Simulation summary

| Crystal | Space group | Case | Theory | Remark | Total-energy difference E − E(ordered P2/m) [meV atom⁻¹] |
|---|---|---|---|---|---|
| InSbSe4 | P-1 | - | rVV10 | doubtful: the cells may differ in a second way, such as a distortion that only some of them made, so their differences needn't come from the stated change | -17.49 |
| Ag₃Rb₂KO₆ | No. 12 | C2/m order with 67% unlike pairs | vdW-DF-cx | doubtful: it includes the strain energy of another functional's geometry | 0.181 |
| HgSn₂PbSe₄ | No. 74 | Imma order with 62% unlike pairs | r²SCAN | - | -0.166 |
| Cs2CaSnO4 | P1 | - | HSE12s | doubtful: it includes the strain energy of another functional's geometry | 0.062 |
| Rb2PbHfSe4 | P1 | - | AM05 | doubtful: it includes the strain energy of another functional's geometry | -7.813 |
| Mg2ZrTaN4 | Cmmm | - | r2SCAN+SOC | doubtful: it includes the strain energy of another functional's geometry | -26.23 |
| Sn₂PbCaTe₄ | No. 74 | Imma order with 46% unlike pairs | PET-OMAD-S (machine-learned potential) | - | -0.069 |
| Sr4PSbICl | P1 | - | HSE06 | doubtful: it includes the strain energy of another functional's geometry | 5.068 |